crystal & case & theory & remark & result \\
\hline
surface reaction CH$_{2}$NC(ads) + O(ads) → CHNC(ads) + OH(ads) on Ru(0001) & - & harmonic transition-state theory on RPBE//rev-vdW-DF2 & - & log10 of the forward rate constant in s⁻¹ (200 °C, per site at unit coverages) -4.8; log10 of the forward rate constant in s⁻¹ (300 °C, per site at unit coverages) -1.7; log10 of the forward rate constant in s⁻¹ (400 °C, per site at unit coverages) 0.4; log10 of the backward rate constant in s⁻¹ (300 °C, per site at unit coverages) 4.7 \\
the reaction Al(acac)(CH3)* → Al(CH3)* + acac* on Mo(321) & acac: acetylacetonate & harmonic transition-state theory on optB88-vdW//rev-vdW-DF2 & the same calculation in rev-vdW-DF2 missed its lab check on barriers & log10 of the forward rate constant in s⁻¹ (200 °C) 0.7; log10 of the forward rate constant in s⁻¹ (300 °C) 2.9; log10 of the forward rate constant in s⁻¹ (400 °C) 4.4; log10 of the backward rate constant in s⁻¹ (300 °C, per site at unit coverages) 2.0 \\